First-principles data

[PBEsol] ZnZrPd2 (P63/mmc), on the lattice of MgZrPd2: elastic modulus C33 = 224.7 GPa, elastic modulus C44 = 28.21 GPa, Voigt-Reuss-Hill Poisson ratio ν_VRH = 0.353, longitudinal sound velocity vl (polycrystalline) = 4.451 km s⁻¹, transverse elastic wave velocity in the polycrystal = 2.123 km s⁻¹, Debye temperature from elastic wave velocities = 273.7 K
[r2SCAN] Sc6Fe3Zn3BC2 (C2/m): electronic DOS in a window of about ±0.4 eV centered on the Fermi energy = 0.423 states/eV per atom
[PBEsol] GaAlCo2Fe2Ti2 (P-4m2): electronic DOS in a window of about ±0.2 eV centered on the Fermi energy = 0.155 states/eV per atom, shear modulus (VRH average) = 129.7 GPa, Hill-averaged Young's modulus = 323.0 GPa, elastic modulus C11 = 385.9 GPa, elastic modulus C12 = 119.0 GPa, elastic modulus C13 = 128.5 GPa
[r2SCAN] NiIrP (P4/nmm): mean atomic volume = 12.1 Å^3/atom